Q: What does r2SCAN give for the V-Ru compound V₃Ru₇ (Immm)?
A: The absorption cross section per unit volume of a small sphere in water from 400 to 700 nm is 5.9 μm²/μm³ and the absorption cross section per unit volume of a small sphere in water from 700 to 1350 nm is 2.1 μm²/μm³.

Task: estimate the r2SCAN result for magnesium rhodium boride (MgRh₆B₅) (C2/m).
Answer: absorption cross section per unit volume of a small sphere in water from 400 to 700 nm 13 μm²/μm³ and absorption cross section per unit volume of a small sphere in water from 700 to 1350 nm 5.0 μm²/μm³

Task: estimate the r2SCAN result for zirconium nickel phosphide (ZrNiP₂) (P4/nmm).
Answer: absorption cross section per unit volume of a small sphere in water from 400 to 700 nm 13 μm²/μm³ and absorption cross section per unit volume of a small sphere in water from 700 to 1350 nm 4.3 μm²/μm³

Task: estimate the r2SCAN result for Tb3Ru2Ge3 (Cmcm).
Answer: absorption cross section per unit volume of a small sphere in water from 400 to 700 nm 14 μm²/μm³ and absorption cross section per unit volume of a small sphere in water from 700 to 1350 nm 5.5 μm²/μm³

Task: estimate the r²SCAN+rVV10 result for yttrium bismuth telluride (YBiTe) (P4/nmm).
Answer: absorption cross section per unit volume of a small sphere in water from 400 to 700 nm 16 μm²/μm³ and absorption cross section per unit volume of a small sphere in water from 700 to 1350 nm 7.9 μm²/μm³

Task: estimate the r2SCAN result for yttrium tantalum silicide (Y₂Ta₃Si₄) (P2₁/c).
Answer: absorption cross section per unit volume of a small sphere in water from 400 to 700 nm 13 μm²/μm³ and absorption cross section per unit volume of a small sphere in water from 700 to 1350 nm 5.1 μm²/μm³

Q: What does r2SCAN give for zirconium copper phosphide (ZrCu₂P₂) (Cmcm)?
A: The absorption cross section per unit volume of a small sphere in water from 400 to 700 nm is 13 μm²/μm³ and the absorption cross section per unit volume of a small sphere in water from 700 to 1350 nm is 4.5 μm²/μm³.

Task: estimate the r2SCAN result for Ti4SnC3 (P63/mmc).
Answer: absorption cross section per unit volume of a small sphere in water from 400 to 700 nm 13 μm²/μm³ and absorption cross section per unit volume of a small sphere in water from 700 to 1350 nm 4.8 μm²/μm³